Relaxed structures from a DFT study of Ga on Si's site at the Si core of the Frank partial of vacancy type in SiC (P63mc)

They can include metastable forms and reference structures, such as a clean host or a free molecule. Learned potentials proposed many of the starting structures, and made any amorphous part.

The defect in the dipole's cell (C360GaSi359, net moment 1 μB), relaxed in r2SCAN:
720
Lattice="15.9459 -19.0004 0.0069 16.0182 19.0004 0.1043 0 0 12.3107" pbc="T T T"
C 14.194 -6.489 0.045
C 19.477 -6.552 0.061
Si 15.98 -5.931 0.059
Si 21.231 -5.873 0.067
C 16.026 -4.061 0.087
C 21.238 -4.013 0.082
C 10.71 -3.707 0.06
Si 17.788 -3.44 0.089
Si 12.548 -3.336 0.09
Si 22.972 -3.34 0.091
C 17.863 -1.567 0.115
C 23.072 -1.481 0.126
Si 16.125 -0.935 0.131
Si 21.304 -0.935 0.116
C 28.154 -0.34 0.143
C 21.231 0.902 0.109
Si 19.51 1.549 0.119
C 8.99 2.866 0.114
C 24.694 3.131 0.105
C 14.292 3.411 0.143
C 19.489 3.42 0.109
Si 10.734 3.748 0.143
Si 21.251 3.981 0.096
Si 16.03 4.057 0.127
C 10.69 5.607 0.108
Si 7.121 5.748 0.064
C 16.011 5.931 0.106
Si 12.459 6.377 0.108
Si 17.772 6.571 0.098
C 7.13 7.656 0.063
C 12.469 8.256 0.091
C 17.77 8.463 0.083
Si 10.662 8.686 0.084
Si 15.994 9.078 0.085
C 10.665 10.57 0.067
C 12.69 -1.51 0.166
Si 10.98 -0.869 0.22
C 16.119 0.93 0.154
Si 14.385 1.551 0.182
C 11.044 0.92 0.278
Si 24.327 1.353 0.294
Si 9.224 1.025 0.389
Si 6.36 0.231 1.224
C 8.001 -3.318 1.407
Si 4.463 -2.306 1.426
C 4.5 -0.357 1.354
C 16.792 -16.754 1.486
C 18.623 -14.2 1.525
C 13.237 -14.039 1.517
Si 15.036 -13.489 1.524
Si 20.411 -13.518 1.548
C 15.044 -11.571 1.547
C 9.733 -11.092 1.529
Si 13.288 -10.822 1.542
C 7.947 -8.386 1.506
Si 11.515 -8.147 1.541
C 6.168 -5.674 1.48
Si 7.972 -5.224 1.464
C 2.636 -2.904 1.457
Si 0.813 0.321 1.453
C 6.353 2.286 1.48
Si 2.672 2.878 1.478
C 20.405 -11.587 1.573
Si 18.61 -10.997 1.562
C 18.599 -9.098 1.578
C 13.267 -8.931 1.556
C 23.928 -8.744 1.601
Si 16.83 -8.458 1.574
Si 22.12 -8.307 1.594
C 16.842 -6.569 1.595
C 22.118 -6.44 1.604
C 11.519 -6.265 1.555
Si 18.608 -5.94 1.603
Si 13.339 -5.832 1.585
Si 23.87 -5.72 1.61
C 18.64 -4.068 1.624
C 13.396 -3.983 1.625
C 23.848 -3.906 1.615
Si 15.179 -3.419 1.631
Si 20.388 -3.41 1.627
Si 9.818 -3.01 1.602
Si 25.494 -2.976 1.606
C 29.13 -2.953 1.605
Si 24.213 -1.118 1.601
C 30.935 -0.313 1.59
C 25.331 0.418 1.566
Si 27.247 0.505 1.594
Si 22.184 1.521 1.595
C 27.379 2.512 1.603
Si 29.197 3.024 1.606
Si 8.04 3.309 1.628
C 22.089 3.373 1.639
Si 23.873 3.826 1.633
C 8.032 5.22 1.614
C 23.933 5.664 1.63
C 13.373 5.843 1.65
C 18.644 5.929 1.637
Si 25.756 6.012 1.625
Si 9.779 6.1 1.639
Si 15.126 6.537 1.643
Si 20.419 6.502 1.629
C 9.8 7.984 1.625
Si 7.985 8.377 1.604
C 15.124 8.424 1.627
C 20.421 8.387 1.618
Si 23.995 8.725 1.619
Si 13.33 8.944 1.627
Si 18.659 9.075 1.619
C 13.32 10.845 1.611
C 18.646 10.974 1.607
Si 11.512 11.307 1.603
Si 22.205 11.416 1.604
Si 16.862 11.63 1.607
C 11.496 13.228 1.593
C 16.847 13.552 1.594
Si 13.228 14.083 1.6
Si 18.644 14.172 1.585
Si 14.99 16.745 1.584
C 15.272 -1.554 1.67
C 20.466 -1.549 1.657
Si 13.547 -0.915 1.702
Si 18.717 -0.938 1.658
C 13.566 0.927 1.732
C 18.701 0.927 1.674
Si 16.96 1.562 1.685
C 11.679 3.323 1.693
C 16.897 3.439 1.665
Si 13.41 3.991 1.678
Si 18.644 4.053 1.652
C 9.95 -1.178 1.789
Si 11.827 1.508 1.791
C 8.765 -0.069 2.038
C 7.286 -0.561 2.609
Si 7.184 -2.511 2.901
Si 3.577 0.305 2.929
C 14.055 -16.694 3.034
Si 15.884 -16.099 3.032
Si 8.849 -7.847 3.045
C 8.834 -5.949 3.021
Si 5.317 -4.948 3.012
C 5.351 -3.004 2.974
C 1.736 -0.327 2.977
C 3.593 2.237 3.007
Si 5.409 2.909 3.029
C 15.919 -14.173 3.058
Si 17.718 -13.556 3.068
Si 12.387 -13.299 3.06
C 17.72 -11.638 3.095
C 12.386 -11.385 3.077
Si 15.945 -10.97 3.09
Si 21.267 -10.886 3.121
Si 10.64 -10.566 3.069
C 15.937 -9.075 3.107
C 21.254 -8.998 3.127
C 10.602 -8.676 3.075
Si 14.179 -8.367 3.101
Si 19.475 -8.436 3.122
Si 24.803 -8.042 3.145
C 14.195 -6.489 3.122
C 19.481 -6.548 3.139
C 24.806 -6.174 3.146
Si 15.981 -5.931 3.136
Si 21.237 -5.868 3.144
Si 10.662 -5.571 3.093
Si 26.526 -5.263 3.145
C 10.709 -3.707 3.138
C 26.498 -3.331 3.143
Si 28.178 -2.339 3.138
C 28.108 -0.276 3.135
Si 29.99 0.349 3.125
Si 24.604 1.233 3.135
C 24.704 3.079 3.149
Si 26.561 3.32 3.148
C 5.387 4.872 3.08
Si 7.121 5.748 3.141
C 7.13 7.655 3.14
C 10.668 10.566 3.145
C 21.306 10.847 3.145
C 15.978 10.979 3.149
Si 14.179 11.55 3.149
Si 19.541 11.585 3.143
C 14.155 13.487 3.139
C 19.533 13.505 3.126
Si 15.936 14.182 3.133
C 15.917 16.111 3.121
Si 17.739 16.748 3.102
C 16.027 -4.061 3.165
C 21.254 -4.001 3.158
Si 17.789 -3.439 3.166
Si 12.547 -3.336 3.168
Si 22.995 -3.324 3.15
C 17.863 -1.566 3.193
C 12.688 -1.511 3.243
C 23.165 -1.425 3.152
Si 16.126 -0.936 3.208
Si 21.369 -0.91 3.176
C 16.127 0.929 3.227
C 21.344 0.924 3.198
Si 19.575 1.551 3.202
C 8.99 2.866 3.192
C 14.294 3.411 3.219
C 19.497 3.42 3.191
Si 10.734 3.748 3.221
Si 21.253 3.983 3.185
Si 16.033 4.057 3.202
C 26.604 5.245 3.158
C 10.69 5.607 3.186
C 21.279 5.848 3.172
C 16.012 5.93 3.182
Si 23.074 6.338 3.163
Si 12.459 6.376 3.185
Si 17.772 6.57 3.174
C 23.077 8.21 3.159
C 12.471 8.254 3.169
C 17.771 8.462 3.16
Si 10.664 8.684 3.161
Si 21.322 8.957 3.155
Si 15.994 9.077 3.162
Si 10.978 -0.869 3.297
Si 14.39 1.551 3.257
C 11.042 0.92 3.355
Si 9.223 1.025 3.467
Si 6.361 0.231 4.302
C 4.502 -0.357 4.432
Si 7.972 -5.224 4.543
C 8 -3.318 4.485
C 2.637 -2.904 4.535
Si 4.464 -2.306 4.504
Si 0.805 0.321 4.528
C 16.792 -16.755 4.565
C 18.622 -14.201 4.603
C 13.24 -14.037 4.595
Si 15.037 -13.488 4.601
Si 20.41 -13.518 4.627
C 15.045 -11.57 4.624
C 9.733 -11.098 4.604
Si 18.61 -10.997 4.64
Si 13.288 -10.823 4.62
C 13.267 -8.931 4.633
C 7.948 -8.383 4.584
Si 11.515 -8.146 4.619
C 11.52 -6.264 4.633
C 6.168 -5.674 4.558
C 25.368 0.421 4.639
C 6.353 2.286 4.558
Si 2.671 2.877 4.556
C 20.404 -11.589 4.651
C 18.599 -9.098 4.655
C 23.927 -8.749 4.68
Si 16.831 -8.458 4.652
Si 22.12 -8.308 4.671
C 16.844 -6.568 4.672
C 22.12 -6.44 4.681
Si 18.61 -5.937 4.68
Si 13.338 -5.832 4.663
Si 23.869 -5.715 4.683
C 18.646 -4.063 4.699
C 13.395 -3.983 4.702
C 23.847 -3.896 4.687
Si 15.178 -3.419 4.707
Si 20.397 -3.402 4.697
Si 9.818 -3.01 4.68
Si 25.5 -2.978 4.686
C 29.123 -2.941 4.676
C 15.269 -1.555 4.744
C 20.494 -1.538 4.712
Si 24.238 -1.104 4.68
Si 18.733 -0.937 4.724
C 30.915 -0.311 4.658
Si 27.255 0.513 4.663
C 18.717 0.928 4.741
C 27.384 2.52 4.683
Si 29.201 3.027 4.682
Si 8.04 3.309 4.706
C 16.897 3.438 4.741
C 22.1 3.352 4.726
Si 23.882 3.796 4.694
Si 18.642 4.053 4.728
C 8.032 5.22 4.692
C 23.937 5.645 4.691
C 13.373 5.842 4.727
C 18.642 5.93 4.714
Si 25.758 6.003 4.7
Si 9.78 6.099 4.717
Si 15.127 6.536 4.72
Si 20.415 6.51 4.705
C 9.801 7.984 4.703
Si 7.985 8.374 4.682
C 15.126 8.422 4.704
C 20.418 8.392 4.695
Si 23.997 8.729 4.696
Si 13.332 8.941 4.704
Si 18.657 9.076 4.697
C 13.322 10.84 4.689
C 18.645 10.975 4.685
Si 11.514 11.3 4.685
Si 22.205 11.416 4.682
Si 16.862 11.63 4.685
C 11.501 13.217 4.678
C 16.848 13.551 4.672
Si 13.226 14.083 4.676
Si 18.645 14.171 4.662
Si 14.985 16.749 4.659
Si 13.545 -0.915 4.777
C 13.566 0.927 4.805
Si 22.226 1.498 4.805
Si 16.97 1.562 4.755
C 11.679 3.323 4.77
Si 13.41 3.991 4.755
C 9.95 -1.178 4.866
Si 11.827 1.508 4.867
C 8.765 -0.069 5.116
C 7.286 -0.561 5.687
Si 7.184 -2.511 5.979
Si 3.577 0.305 6.005
C 14.052 -16.695 6.113
Si 15.882 -16.1 6.11
C 15.918 -14.174 6.136
Si 17.717 -13.557 6.146
Si 12.386 -13.299 6.137
Si 10.64 -10.567 6.145
Si 8.849 -7.848 6.123
C 8.834 -5.949 6.1
Si 5.317 -4.948 6.09
C 5.351 -3.004 6.052
C 1.735 -0.327 6.051
Si 24.51 1.254 6.076
C 3.593 2.237 6.086
Si 5.409 2.909 6.107
C 17.72 -11.638 6.172
C 12.386 -11.384 6.155
Si 15.945 -10.971 6.168
Si 21.267 -10.886 6.198
C 15.936 -9.075 6.184
C 21.254 -8.998 6.205
C 10.602 -8.676 6.152
Si 14.179 -8.367 6.178
Si 19.474 -8.436 6.2
Si 24.803 -8.042 6.221
C 14.195 -6.489 6.199
C 19.48 -6.548 6.217
C 24.805 -6.174 6.22
Si 15.98 -5.931 6.213
Si 21.236 -5.868 6.22
Si 10.662 -5.571 6.171
Si 26.525 -5.263 6.225
C 16.027 -4.061 6.24
C 21.251 -4.002 6.232
C 10.709 -3.707 6.215
Si 17.789 -3.439 6.239
Si 12.547 -3.336 6.245
Si 22.991 -3.322 6.223
C 26.496 -3.332 6.225
Si 28.174 -2.339 6.213
C 23.153 -1.423 6.219
C 28.093 -0.276 6.197
Si 29.982 0.35 6.199
C 24.705 3.089 6.222
Si 26.553 3.32 6.227
C 5.387 4.872 6.158
C 26.605 5.246 6.235
Si 7.121 5.748 6.22
C 21.275 5.854 6.242
Si 23.073 6.336 6.228
C 7.13 7.655 6.219
C 23.077 8.209 6.231
C 12.471 8.254 6.246
C 17.771 8.462 6.238
Si 10.664 8.684 6.24
Si 21.322 8.957 6.232
Si 15.994 9.077 6.24
C 10.668 10.566 6.226
C 21.306 10.847 6.223
C 15.978 10.979 6.227
Si 14.179 11.55 6.225
Si 19.541 11.585 6.221
C 14.155 13.487 6.214
C 19.533 13.505 6.204
Si 15.936 14.182 6.208
C 15.916 16.111 6.194
Si 17.739 16.747 6.177
C 17.861 -1.566 6.256
C 12.688 -1.51 6.32
Si 16.125 -0.935 6.278
Si 21.353 -0.913 6.259
C 16.124 0.93 6.294
C 21.278 0.918 6.318
Si 14.388 1.551 6.329
Si 19.54 1.551 6.292
C 8.99 2.866 6.269
C 14.293 3.411 6.296
C 19.489 3.422 6.268
Si 10.734 3.748 6.298
Si 21.243 3.993 6.254
Si 16.031 4.057 6.279
C 10.691 5.606 6.264
C 16.011 5.93 6.26
Si 12.46 6.376 6.263
Si 17.772 6.57 6.251
Si 10.979 -0.869 6.375
C 11.042 0.92 6.431
Si 9.223 1.025 6.544
Si 6.36 0.231 7.38
C 4.5 -0.358 7.51
C 16.79 -16.755 7.643
C 6.168 -5.675 7.636
Si 7.972 -5.224 7.62
C 8.001 -3.318 7.562
C 2.636 -2.904 7.613
Si 4.464 -2.306 7.581
Si 0.809 0.32 7.601
C 6.353 2.286 7.636
Si 2.671 2.877 7.634
C 18.622 -14.201 7.681
C 13.235 -14.041 7.673
Si 15.034 -13.49 7.679
Si 20.41 -13.518 7.705
C 15.044 -11.572 7.702
C 20.404 -11.588 7.73
C 9.732 -11.094 7.68
Si 18.61 -10.998 7.717
Si 13.288 -10.823 7.697
C 18.599 -9.098 7.733
C 13.267 -8.931 7.711
Si 16.83 -8.459 7.729
C 7.947 -8.386 7.662
Si 22.12 -8.307 7.748
Si 11.515 -8.147 7.697
C 16.841 -6.57 7.75
C 11.519 -6.265 7.711
Si 13.338 -5.832 7.74
C 29.127 -2.952 7.745
C 30.927 -0.314 7.723
C 25.261 0.442 7.711
Si 27.204 0.513 7.729
Si 23.868 3.821 7.749
C 16.848 13.552 7.749
Si 18.644 14.171 7.74
Si 14.987 16.744 7.732
C 23.928 -8.744 7.76
C 22.118 -6.44 7.758
Si 18.606 -5.941 7.757
Si 23.868 -5.718 7.756
C 18.637 -4.069 7.775
C 13.396 -3.983 7.779
C 23.845 -3.904 7.757
Si 15.179 -3.418 7.784
Si 20.384 -3.413 7.77
Si 9.819 -3.01 7.758
Si 25.49 -2.972 7.762
C 15.272 -1.554 7.819
C 20.455 -1.555 7.773
Si 24.201 -1.116 7.758
Si 18.707 -0.939 7.795
C 18.673 0.927 7.818
Si 16.944 1.563 7.832
C 27.37 2.511 7.761
Si 29.19 3.021 7.759
Si 8.041 3.309 7.783
C 11.679 3.323 7.847
C 16.891 3.44 7.819
C 22.077 3.381 7.795
Si 13.409 3.991 7.832
Si 18.638 4.056 7.806
C 8.032 5.22 7.77
C 23.93 5.661 7.759
C 13.373 5.843 7.805
C 18.641 5.931 7.792
Si 25.754 6.01 7.773
Si 9.78 6.099 7.795
Si 15.126 6.537 7.797
Si 20.417 6.506 7.784
C 9.8 7.984 7.781
Si 7.985 8.377 7.761
C 15.125 8.424 7.782
C 20.42 8.389 7.774
Si 23.995 8.724 7.772
Si 13.33 8.944 7.782
Si 18.658 9.076 7.775
C 13.32 10.844 7.767
C 18.645 10.974 7.762
Si 11.512 11.307 7.766
Si 22.205 11.415 7.76
Si 16.862 11.631 7.762
C 11.496 13.227 7.763
Si 13.227 14.084 7.75
C 9.95 -1.178 7.944
Si 13.547 -0.914 7.854
C 13.566 0.928 7.881
Si 11.827 1.508 7.943
Si 22.123 1.532 7.891
C 8.766 -0.069 8.194
C 7.287 -0.561 8.764
Si 24.289 1.353 9.039
C 5.351 -3.004 9.129
Si 7.184 -2.511 9.057
C 1.732 -0.327 9.129
Si 3.575 0.305 9.084
C 14.041 -16.699 9.191
Si 15.878 -16.101 9.188
C 15.916 -14.175 9.214
Si 17.716 -13.558 9.223
Si 12.379 -13.296 9.213
C 17.719 -11.639 9.25
C 12.385 -11.383 9.232
Si 15.944 -10.971 9.245
Si 10.637 -10.569 9.224
C 10.602 -8.677 9.23
Si 8.848 -7.849 9.2
C 8.834 -5.95 9.177
Si 10.662 -5.571 9.249
Si 5.317 -4.948 9.168
C 28.124 -0.338 9.184
C 3.593 2.237 9.163
Si 5.409 2.908 9.184
C 5.387 4.872 9.236
Si 21.267 -10.883 9.277
C 15.936 -9.076 9.262
C 21.254 -8.994 9.284
Si 14.178 -8.367 9.256
Si 19.473 -8.438 9.278
Si 24.8 -8.033 9.302
C 19.477 -6.552 9.295
C 14.194 -6.489 9.277
C 24.802 -6.158 9.302
Si 15.979 -5.932 9.291
Si 21.231 -5.873 9.297
Si 26.517 -5.242 9.309
C 16.025 -4.061 9.319
C 21.237 -4.014 9.308
C 10.71 -3.707 9.293
Si 17.787 -3.441 9.318
Si 12.548 -3.336 9.323
Si 22.97 -3.338 9.284
C 26.483 -3.295 9.31
Si 28.181 -2.335 9.274
C 17.86 -1.568 9.339
C 23.067 -1.477 9.251
Si 21.296 -0.936 9.31
Si 29.997 0.339 9.254
C 8.991 2.866 9.347
C 24.687 3.124 9.271
Si 26.53 3.335 9.288
C 19.484 3.422 9.348
Si 21.245 3.987 9.339
C 26.597 5.255 9.306
C 10.691 5.607 9.341
Si 7.121 5.748 9.297
C 21.276 5.848 9.329
C 16.01 5.931 9.338
Si 23.075 6.327 9.312
Si 12.459 6.377 9.341
Si 17.771 6.571 9.33
C 7.13 7.656 9.297
C 23.078 8.202 9.312
C 12.469 8.256 9.324
C 17.77 8.463 9.316
Si 10.662 8.686 9.317
Si 21.323 8.955 9.311
Si 15.993 9.078 9.318
C 10.664 10.57 9.303
C 21.307 10.846 9.301
C 15.978 10.98 9.304
Si 14.178 11.553 9.304
Si 19.542 11.585 9.298
C 14.154 13.492 9.293
C 19.533 13.505 9.282
Si 15.936 14.184 9.287
C 15.915 16.112 9.273
Si 17.737 16.748 9.255
C 12.69 -1.51 9.398
Si 16.122 -0.935 9.359
C 16.112 0.93 9.377
C 21.201 0.9 9.368
Si 14.381 1.551 9.409
Si 19.49 1.55 9.363
C 14.29 3.411 9.375
Si 10.735 3.748 9.376
Si 16.028 4.058 9.358
Si 10.98 -0.868 9.452
C 11.044 0.92 9.51
Si 9.224 1.025 9.622
Si 6.361 0.231 10.457
C 8.001 -3.318 10.64
C 4.5 -0.357 10.587
C 16.789 -16.755 10.719
C 7.947 -8.387 10.739
C 6.168 -5.675 10.713
Si 7.972 -5.224 10.698
C 2.636 -2.904 10.69
Si 4.463 -2.306 10.659
Si 0.804 0.321 10.681
C 6.354 2.286 10.713
Si 2.671 2.877 10.711
C 18.622 -14.201 10.758
C 13.236 -14.031 10.75
Si 15.036 -13.487 10.757
Si 20.41 -13.518 10.782
C 15.044 -11.57 10.779
C 20.404 -11.588 10.806
C 9.73 -11.099 10.76
Si 18.609 -10.998 10.795
Si 13.288 -10.822 10.774
C 18.598 -9.099 10.811
C 13.267 -8.93 10.788
C 23.927 -8.743 10.836
Si 16.829 -8.459 10.807
Si 22.124 -8.298 10.826
Si 11.515 -8.146 10.774
C 16.84 -6.57 10.827
C 22.125 -6.424 10.837
C 11.52 -6.265 10.788
Si 18.605 -5.942 10.835
Si 13.338 -5.832 10.818
Si 23.877 -5.679 10.838
C 23.854 -3.838 10.841
Si 9.819 -3.01 10.835
Si 25.488 -2.85 10.84
C 29.121 -2.935 10.828
Si 23.932 -1.047 10.842
C 30.912 -0.312 10.809
Ga 27.5 0.576 10.826
C 23.918 0.78 10.835
C 27.329 2.603 10.839
Si 29.187 3.04 10.838
Si 23.88 3.782 10.847
C 8.032 5.22 10.848
Si 7.985 8.378 10.837
C 13.32 10.845 10.844
C 18.645 10.975 10.84
Si 11.512 11.309 10.84
Si 22.205 11.415 10.838
Si 16.862 11.631 10.84
C 11.498 13.228 10.833
C 16.848 13.553 10.827
Si 13.225 14.091 10.83
Si 18.644 14.172 10.818
Si 14.984 16.748 10.812
C 18.636 -4.069 10.855
C 13.396 -3.983 10.858
Si 15.179 -3.418 10.864
Si 20.385 -3.417 10.854
C 15.273 -1.554 10.901
C 20.462 -1.556 10.87
Si 13.547 -0.914 10.934
Si 18.707 -0.941 10.882
C 18.66 0.924 10.901
Si 22.09 1.45 10.88
Si 16.936 1.562 10.915
Si 8.041 3.309 10.861
C 11.679 3.323 10.926
C 22.1 3.312 10.87
C 16.889 3.439 10.898
Si 13.409 3.992 10.911
Si 18.634 4.057 10.885
C 23.929 5.634 10.85
C 13.372 5.843 10.883
C 18.64 5.932 10.87
Si 25.751 6.002 10.854
Si 9.779 6.1 10.873
Si 15.126 6.538 10.876
Si 20.415 6.509 10.863
C 9.799 7.985 10.858
C 15.124 8.424 10.86
C 20.419 8.39 10.852
Si 23.995 8.723 10.851
Si 13.33 8.945 10.86
Si 18.657 9.076 10.853
C 9.951 -1.178 11.022
C 13.566 0.928 10.963
Si 11.827 1.508 11.023
C 8.766 -0.069 11.272
C 7.287 -0.561 11.842
Si 7.184 -2.511 12.134
Si 5.317 -4.948 12.245
C 5.351 -3.004 12.207
C 1.732 -0.326 12.207
Si 3.575 0.305 12.161
C 3.593 2.237 12.24
C 14.045 -16.698 12.265
Si 15.88 -16.1 12.264
C 15.917 -14.174 12.291
Si 17.717 -13.557 12.301
Si 12.382 -13.294 12.295
C 17.719 -11.638 12.328
C 12.386 -11.382 12.31
Si 15.945 -10.97 12.323
Si 10.638 -10.568 12.301
C 15.936 -9.075 12.34
C 10.602 -8.677 12.307
Si 14.178 -8.367 12.334
Si 8.849 -7.849 12.278
C 8.834 -5.95 12.254
Si 10.662 -5.571 12.326
Si 5.409 2.909 12.261
C 5.387 4.872 12.313
Si 17.738 16.748 12.333
Si 21.267 -10.883 12.352
C 21.255 -8.994 12.358
Si 19.473 -8.438 12.355
Si 24.801 -8.033 12.373
C 24.802 -6.158 12.373
Si 26.519 -5.242 12.37
C 26.487 -3.293 12.366
Si 28.189 -2.336 12.384
Si 30.009 0.338 12.377
Si 26.537 3.339 12.396
C 26.6 5.258 12.399
C 21.278 5.844 12.396
Si 23.076 6.327 12.391
C 23.079 8.203 12.389
Si 21.324 8.955 12.389
C 21.307 10.846 12.378
C 15.978 10.98 12.382
Si 14.178 11.553 12.38
Si 19.542 11.585 12.376
C 14.154 13.492 12.37
C 19.533 13.505 12.359
Si 15.936 14.184 12.364
C 15.915 16.113 12.351
